{"formula": "SrPtAs", "sg": "Fdd2", "xc": "rSCAN", "N(E) within ~0.4 eV of E_F [states/eV per atom]": 0.395}